[DFT-HSE06] La3BiO7 in Cmcm, #63: calculated smallest valence-to-conduction band separation at the same k-point = 2.99 eV
[AFQMC on cohesion (against r2SCAN)] Sc2OS2 in C2/m, #12: cohesive energy correction ΔE_coh from AFQMC = -0.06 eV per atom
[r2SCAN+U+rVV10] Rb6Li2MnW6O24·12H2O in R-3m, #166: bulk modulus = 41 GPa
[r2SCAN+rVV10] Sr(H2PO2)2 in C2/c: enthalpy of formation = -1.66 eV per atom